Simulation summary

We ran rev-vdW-DF2//r2SCAN+rVV10 on the removal of one surface atom as H2O(g) on HCl-covered tetragonal SrTiO₃(001), SrO-terminated, at 9.9 HCl per nm², starting from the bare surface (1.21 nm² surface cell) (remark: not checked against measurements; a rebuilt layer, which a real surface needn't reach; an upper bound) and found that its lowest-energy removal cost among the sites examined, any ligands taken off the surface is 1.30 eV.
When the removal of one surface atom as SiF4(g) on restructured clean β-Si₃N₄(0001) after a surface uptake of 6.0 HF nm⁻² (1.50 nm² surface cell) is calculated with rev-vdW-DF2//r2SCAN+rVV10 (remark: not checked against measurements; a rebuilt layer, which a real surface needn't reach; an upper bound), the lowest-energy removal cost among the sites examined, any ligands taken off the surface is 8.10 eV.
We ran rev-vdW-DF2//r2SCAN+rVV10 on the removal of one surface atom as SiI2(g) on Si(110), with one H on each top Si atom, after replacing 7.2 H per nm² by I (1.25 nm² cell) (remark: not checked against measurements; a rebuilt layer, which a real surface needn't reach; an upper bound) and found that its lowest-energy removal cost among the sites examined, any ligands taken off the surface is 3.61 eV.
We ran RPBE//r2SCAN+rVV10 on the removal of one surface atom as Ir(g) on initially bare Ir(100), after adsorbing 6.8 F per nm² (1.18 nm² cell) (remark: not checked against measurements; an upper bound) and found that its lowest-energy removal cost among the sites examined, any ligands taken off the surface is 6.54 eV.
When the removal of one surface atom as AuH(g) on initially bare Au(100), after adsorbing 0.7 H per nm² (1.34 nm² cell) is calculated with RPBE//r2SCAN+rVV10 (remark: not checked against measurements; an upper bound), the lowest-energy removal cost among the sites examined, any ligands taken off the surface is 1.76 eV.
When the removal of one surface atom as InBr2(g) on initially unpassivated InP(110) with bromine adsorbed to an areal density of 10.9 atoms/nm² (1.47 nm² surface cell) is calculated with rev-vdW-DF2//r2SCAN+rVV10 (remark: not checked against measurements; a rebuilt layer, which a real surface needn't reach; an upper bound), the lowest-energy removal cost among the sites examined, any ligands taken off the surface is 2.33 eV.
When the removal of one surface atom as AsCl3(g) on initially bare GaAs(110), after adsorbing 8.9 HCl per nm² (1.35 nm² cell) is calculated with rev-vdW-DF2//r2SCAN+rVV10 (remark: not checked against measurements; a rebuilt layer, which a real surface needn't reach; an upper bound), the lowest-energy removal cost among the sites examined, any ligands taken off the surface is 4.36 eV.
We ran RPBE//r2SCAN+rVV10 on the removal of one surface atom as YF3(g) on fluorinated bixbyite Y2O3(111), with 3.1 bridging F per nm², after adsorbing 0.5 HF per nm² (1.94 nm² cell) (remark: not checked against measurements; an upper bound) and found that its lowest-energy removal cost among the sites examined, any ligands taken off the surface is 5.63 eV.
We ran HSE06//r2SCAN+rVV10 on the removal of one surface atom as H2O(g) on fluorinated anatase TiO2(001), with 4.7 terminal F per nm², after adsorbing 6.2 HF per nm² (1.28 nm² cell) (remark: not checked against measurements; a rebuilt layer, which a real surface needn't reach; an upper bound) and found that its lowest-energy removal cost among the sites examined, any ligands taken off the surface is 0.79 eV.
When the removal of one surface atom as SiH(g) on pristine p(2×2)-reconstructed Si₀.₅Ge₀.₅(100) slab with tilted dimers after H adsorption at 1.6 per nm² (1.23 nm² surface cell) is calculated with HSE06//r2SCAN+rVV10 (remark: not checked against measurements; an upper bound; one random arrangement of the alloy), the lowest-energy removal cost among the sites examined, any ligands taken off the surface is 6.21 eV.
When the removal of one surface atom as SiF4(g) on α-quartz SiO₂(0001) slab with 9.7 F per nm², in which 2.1 O per nm² had each been exchanged for 2 F (1.44 nm² surface cell) is calculated with RPBE//r2SCAN+rVV10 (remark: not checked against measurements; an upper bound), the lowest-energy removal cost among the sites examined, any ligands taken off the surface is 0.66 eV.
We ran HSE06//r2SCAN+rVV10 on the removal of one surface atom as H2O(g) on hydroxylated (111) face of MgO carrying 13.1 bridge-bonded OH groups per square nanometer, onto which 2.2 HCl per square nanometer have been adsorbed (0.92 nm² surface cell) (remark: not checked against measurements; an upper bound) and found that its lowest-energy removal cost among the sites examined, any ligands taken off the surface is 0.71 eV.